Simulation summary

Mo(110) with adsorbed SiCl<sub>4</sub> by rev-vdW-DF2 (remark: this method missed its lab check on binding energies) → G<sub>ads</sub> (harmonic), 10 Pa, 200 °C 0.51 eV, G<sub>ads</sub> (harmonic), 10 Pa, 300 °C 0.75 eV, G<sub>ads</sub> (harmonic), 10 Pa, 400 °C 0.98 eV